Simulation summary

[r2SCAN meta-GGA] orthorhombic SrPtGe₂ [#63] (remark: metallic, and in good metals electrons carry most of the heat): Pugh's ductility index (B/G) = 2.43, longitudinal elastic wave velocity (v_l) = 3.96 km/s, shear wave velocity = 2.04 km/s, mean sound velocity v_m = 2.28 km/s, Debye temperature θ_D = 244 K, minimum lattice thermal conductivity = 0.57 W/m-K
[r2SCAN+rVV10] triclinic ScPSe₂S₂ [#2]: Pugh's ductility index (B/G) = 1.76, longitudinal elastic wave velocity (v_l) = 3.62 km/s, shear wave velocity = 2.06 km/s, mean sound velocity v_m = 2.29 km/s, Debye temperature θ_D = 239 K, minimum lattice thermal conductivity = 0.53 W/m-K
[r2SCAN meta-GGA] orthorhombic NdAsS [#62] (remark: metallic, and in good metals electrons carry most of the heat): Pugh's ductility index (B/G) = 1.54, longitudinal elastic wave velocity (v_l) = 5.02 km/s, shear wave velocity = 2.96 km/s, mean sound velocity v_m = 3.28 km/s, Debye temperature θ_D = 345 K, minimum lattice thermal conductivity = 0.76 W/m-K
[r2SCAN+rVV10] SmB6O8[B(OH)3](OH)5 [P-1]: Pugh's ductility index (B/G) = 1.71, longitudinal elastic wave velocity (v_l) = 5.07 km/s, shear wave velocity = 2.91 km/s, mean sound velocity v_m = 3.23 km/s, Debye temperature θ_D = 463 K, minimum lattice thermal conductivity = 1.4 W/m-K
[r2SCAN meta-GGA] tetragonal CaIr₂Al₂ [#129] (remark: metallic, and in good metals electrons carry most of the heat): Pugh's ductility index (B/G) = 3.06, longitudinal elastic wave velocity (v_l) = 4.58 km/s, shear wave velocity = 2.19 km/s, mean sound velocity v_m = 2.46 km/s, Debye temperature θ_D = 279 K, minimum lattice thermal conductivity = 0.72 W/m-K
[r2SCAN meta-GGA] Sc4Ni2RhCu [R-3m] (remark: metallic, and in good metals electrons carry most of the heat): Pugh's ductility index (B/G) = 2.25, longitudinal elastic wave velocity (v_l) = 5.61 km/s, shear wave velocity = 2.96 km/s, mean sound velocity v_m = 3.31 km/s, Debye temperature θ_D = 389 K, minimum lattice thermal conductivity = 1.0 W/m-K
[r2SCAN+U] V2(PO4)3 [P-1]: Pugh's ductility index (B/G) = 1.34, longitudinal elastic wave velocity (v_l) = 6.41 km/s, shear wave velocity = 3.92 km/s, mean sound velocity v_m = 4.33 km/s, Debye temperature θ_D = 553 K, minimum lattice thermal conductivity = 1.5 W/m-K
[r2SCAN meta-GGA] tetragonal AgAu₁₄Al [#123] (remark: metallic, and in good metals electrons carry most of the heat): Pugh's ductility index (B/G) = 9.14, longitudinal elastic wave velocity (v_l) = 3.16 km/s, shear wave velocity = 0.98 km/s, mean sound velocity v_m = 1.11 km/s, Debye temperature θ_D = 128 K, minimum lattice thermal conductivity = 0.42 W/m-K
[r2SCAN meta-GGA] tetragonal BaAgAu₂In [#119] (remark: metallic, and in good metals electrons carry most of the heat): Pugh's ductility index (B/G) = 3.82, longitudinal elastic wave velocity (v_l) = 2.93 km/s, shear wave velocity = 1.29 km/s, mean sound velocity v_m = 1.46 km/s, Debye temperature θ_D = 148 K, minimum lattice thermal conductivity = 0.36 W/m-K
[r2SCAN+U+rVV10] VSe2F5 [P-1]: Pugh's ductility index (B/G) = 1.67, longitudinal elastic wave velocity (v_l) = 3.99 km/s, shear wave velocity = 2.30 km/s, mean sound velocity v_m = 2.56 km/s, Debye temperature θ_D = 304 K, minimum lattice thermal conductivity = 0.76 W/m-K
[r2SCAN meta-GGA] tetragonal V₃MnRu₂ [#123] (remark: metallic, and in good metals electrons carry most of the heat): Pugh's ductility index (B/G) = 1.70, longitudinal elastic wave velocity (v_l) = 5.97 km/s, shear wave velocity = 3.43 km/s, mean sound velocity v_m = 3.81 km/s, Debye temperature θ_D = 478 K, minimum lattice thermal conductivity = 1.3 W/m-K
[r2SCAN meta-GGA] orthorhombic Ti₃NiPt₂ [#65] (remark: metallic, and in good metals electrons carry most of the heat): Pugh's ductility index (B/G) = 2.37, longitudinal elastic wave velocity (v_l) = 5.20 km/s, shear wave velocity = 2.70 km/s, mean sound velocity v_m = 3.03 km/s, Debye temperature θ_D = 368 K, minimum lattice thermal conductivity = 0.98 W/m-K